Calculations on the reaction O-H* + HfCp2Cl2 → O-Hf(C5H5)2Cl* + HCl (HfCp2Cl2 = dichlorobis(cyclopentadienyl)hafnium) on methylated amorphous SiO2 with 2.8 Si-CH3/nm² and 1.4 OH/nm² (model of SiOCH) (surface cell area 1.45 nm², p = 10 Pa) with transition-state theory on rev-vdW-DF2//r2SCAN+rVV10 (remark: this method missed its lab check on sticking probabilities; one patch of a glass that a learned potential made; the slab may have a lower form) yield a log10 of the net rate per site in s⁻¹ at 150 °C, ignoring competing reactions of -1.1, a log10 of the net rate per site in s⁻¹ at 250 °C, ignoring competing reactions of -1.4, a log10 of the net rate per site in s⁻¹ at 350 °C, ignoring competing reactions of -1.6 and a log10 of the net rate per site in s⁻¹ at 450 °C, ignoring competing reactions of -1.8.